First-principles data

Compound & Space group & Method & Remark & Result \\
\hline
BiMgAuTe3 & P21/m & r2SCAN+rVV10 & - & stiffness matrix element C$_{11}$ 53.8 GPa; stiffness matrix element C$_{12}$ 29.0 GPa; stiffness matrix element C$_{13}$ 13.3 GPa; stiffness matrix element C$_{22}$ 72.1 GPa; stiffness matrix element C$_{23}$ 19.3 GPa; stiffness matrix element C$_{33}$ 70.2 GPa \\
Ni$_2$Pt$_4$Cu$_3$ & C2/m & r²SCAN & - & stiffness matrix element C$_{44}$ 103 GPa; stiffness matrix element C$_{55}$ 61.4 GPa; stiffness matrix element C$_{66}$ 100 GPa; stiffness matrix element C$_{15}$ 38.0 GPa; stiffness matrix element C$_{25}$ -3.6 GPa; stiffness matrix element C$_{35}$ -16.5 GPa \\
Ca$_6$Ag$_3$Si$_5$ & Cm & r²SCAN & - & stiffness matrix element C$_{46}$ 0.8 GPa \\
AlTa$_2$O$_6$ & P4$_2$/mnm & r²SCAN & - & stiffness matrix element C$_{11}$ 356 GPa; stiffness matrix element C$_{12}$ 222 GPa; stiffness matrix element C$_{13}$ 177 GPa; stiffness matrix element C$_{33}$ 467 GPa; stiffness matrix element C$_{44}$ 134 GPa; stiffness matrix element C$_{66}$ 237 GPa \\
C$_{11}$H$_{13}$ClN$_2$O & P$\bar{1}$ & r2SCAN+rVV10 & - & stiffness matrix element C$_{24}$ 0.2 GPa; stiffness matrix element C$_{25}$ 3.7 GPa; stiffness matrix element C$_{26}$ -2.5 GPa; stiffness matrix element C$_{34}$ 2.5 GPa; stiffness matrix element C$_{35}$ 4.3 GPa; stiffness matrix element C$_{36}$ 0.5 GPa \\
Ba$_6$PdPt$_2$Ag & R3 & r²SCAN & - & stiffness matrix element C$_{11}$ 34.1 GPa; stiffness matrix element C$_{12}$ 17.2 GPa; stiffness matrix element C$_{13}$ 18.3 GPa; stiffness matrix element C$_{33}$ 36.6 GPa; stiffness matrix element C$_{44}$ 12.0 GPa; stiffness matrix element C$_{14}$ -1.1 GPa \\
Hf6FeCo & Amm2 & r²SCAN & - & stiffness matrix element C$_{11}$ 177 GPa; stiffness matrix element C$_{12}$ 89.7 GPa; stiffness matrix element C$_{13}$ 101 GPa; stiffness matrix element C$_{22}$ 187 GPa; stiffness matrix element C$_{23}$ 63.1 GPa; stiffness matrix element C$_{33}$ 182 GPa \\
La$_2$HfN$_2$S$_2$ & I4/mmm & r²SCAN & - & stiffness matrix element C$_{11}$ 268 GPa; stiffness matrix element C$_{12}$ 98.7 GPa; stiffness matrix element C$_{13}$ 48.0 GPa; stiffness matrix element C$_{33}$ 180 GPa; stiffness matrix element C$_{44}$ 48.9 GPa; stiffness matrix element C$_{66}$ 107 GPa \\
Y5As4S & Immm & r²SCAN & - & stiffness matrix element C$_{11}$ 159 GPa; stiffness matrix element C$_{12}$ 27.6 GPa; stiffness matrix element C$_{13}$ 65.4 GPa; stiffness matrix element C$_{22}$ 203 GPa; stiffness matrix element C$_{23}$ 27.4 GPa; stiffness matrix element C$_{33}$ 157 GPa \\
BaAgIn$_3$ & Cmcm & r²SCAN & - & stiffness matrix element C$_{11}$ 64.0 GPa; stiffness matrix element C$_{12}$ 43.0 GPa; stiffness matrix element C$_{13}$ 29.6 GPa; stiffness matrix element C$_{22}$ 70.0 GPa; stiffness matrix element C$_{23}$ 36.6 GPa; stiffness matrix element C$_{33}$ 67.7 GPa \\
beta1-NdMg$_3$ & - & r²SCAN & - & stiffness matrix element C$_{11}$ 64.3 GPa; stiffness matrix element C$_{12}$ 28.9 GPa; stiffness matrix element C$_{44}$ 42.9 GPa \\
La2Ni5Ir5 & Pmmm & r²SCAN & - & stiffness matrix element C$_{11}$ 343 GPa; stiffness matrix element C$_{12}$ 146 GPa; stiffness matrix element C$_{13}$ 125 GPa; stiffness matrix element C$_{22}$ 322 GPa; stiffness matrix element C$_{23}$ 155 GPa; stiffness matrix element C$_{33}$ 300 GPa \\
SrInAsO & P6$_3$mc & r²SCAN & - & stiffness matrix element C$_{11}$ 114 GPa; stiffness matrix element C$_{12}$ 44.7 GPa; stiffness matrix element C$_{13}$ 33.7 GPa; stiffness matrix element C$_{33}$ 77.3 GPa; stiffness matrix element C$_{44}$ 28.9 GPa \\
La3Pt2Zn2Si4 & Immm & r²SCAN & - & stiffness matrix element C$_{11}$ 146 GPa; stiffness matrix element C$_{12}$ 64.1 GPa; stiffness matrix element C$_{13}$ 60.1 GPa; stiffness matrix element C$_{22}$ 185 GPa; stiffness matrix element C$_{23}$ 85.1 GPa; stiffness matrix element C$_{33}$ 182 GPa \\
BaLaAuTeS$_2$ & Cmcm & r2SCAN+rVV10 & elastically unstable & stiffness matrix element C$_{11}$ 107 GPa; stiffness matrix element C$_{12}$ 33.2 GPa; stiffness matrix element C$_{13}$ 13.0 GPa; stiffness matrix element C$_{22}$ 53.8 GPa; stiffness matrix element C$_{23}$ 20.4 GPa; stiffness matrix element C$_{33}$ 70.5 GPa \\
Ti$_3$W & Cmcm & r²SCAN & - & stiffness matrix element C$_{44}$ 0.8 GPa; stiffness matrix element C$_{55}$ 44.5 GPa; stiffness matrix element C$_{66}$ 41.2 GPa \\